DFT results

Task: estimate the r2SCAN+rVV10 result for a bilayer of MoSSe (S-Mo-Se from the bottom) on MoSSe (Se-Mo-S from the bottom) sliding from AbA BcB to AbA CaC stacking (at +2% biaxial strain, sites lettered from the bottom, anions in capitals) (remark: not checked against measurements).
Answer: FK-model line energy of a shear stacking boundary 0.888 eV/nm, tensile-type domain boundary energy (Frenkel-Kontorova) 1.445 eV/nm and tensile DW width (FK model) 5.99 nm